Computed values

formula & symmetry & case & functional & remark & result \\
\hline
LaNi$_{2}$Rh$_{3}$ & No. 191 & (11$\bar{2}$1) facet, without spin polarization & r2SCAN & - & work function 4.15 eV \\
MoIr & No. 51 & - & r2SCAN & - & density 16.24 g/cm³; energy above competing phases 9 meV/atom; cohesive energy 6.71 eV/atom; states at Fermi level 0.55 per eV per atom \\
Lu$_{3}$Cu$_{3}$Sb$_{4}$ & No. 220 & - & r2SCAN & - & energy of formation -0.71 eV per atom \\
Ni$_{3}$Sb & No. 115 & - & r2SCAN & the magnetic order is undecided & largest atomic moment 0.36 μB; magnetisation 0.00 T; size of the spin polarisation at Fermi level 0.00 %; lead of parallel spins over the best other order -2 meV per magnetic atom \\
Sc$_{3}$Ti$_{13}$C$_{8}$ & No. 166 & - & r2SCAN & - & energy of formation -0.67 eV per atom \\
VOF$_{3}$ & No. 36 & - & r²SCAN+rVV10 & - & net moment 0.00 μB per atom \\
orthorhombic SiS$_{2}$ & No. 72 & - & r²SCAN+D4 & - & net moment 0.00 μB per atom \\
Ba2ScTeO6 & Fm-3m & - & r2SCAN & - & energy of formation -2.66 eV per atom \\
Zr$_{8}$TiNbZn$_{2}$Sb$_{4}$ & No. 132 & - & r²SCAN+rVV10 & - & volume 20.4 Å³ per atom \\
MgSn$_{5}$Si$_{4}$Se$_{12}$ & No. 149 & point defect H$_\text{i}$ & a hydrogen-like model (on r²SCAN+rVV10's band mass) & a hydrogen-like estimate & defect's acceptor level, above the valence-band top 0.00 eV; defect's deepest level, from the nearer band edge 0.00 eV \\
Ta$_{2}$Co$_{2}$GaSb & No. 122 & - & HSE06 & - & bulk modulus in HSE06 195 GPa; shear modulus in HSE06 108 GPa; Young's modulus in HSE06 273 GPa \\
Ta2Nb3Re5 & P4/mmm & (105) surface & r2SCAN & - & surface energy 3.27 J/m² \\
ZnHfTa2O8 & C2/c & - & HSE06 & - & static permittivity 22.2 \\
CoNiGa$_{2}$ & No. 225 & - & r2SCAN & - & energy of formation -0.28 eV per atom \\
BeAl$_{4}$B$_{2}$O$_{10}$ & No. 14 & - & r2SCAN & - & shear modulus 157 GPa; Young's modulus 387 GPa \\
Pd$_{3}$AuS$_{4}$ & No. 65 & - & r2SCAN & - & volume 19.6 Å³ per atom \\